First-principles data

compound & symmetry & case & theory & remark & surface energy [J/m²] \\
\hline
Tl2HgSnTe4 & I-42m & (100) surface, 8.4 Å film & optB88-vdW & doubtful: it includes the strain energy of another functional's geometry & 0.3 \\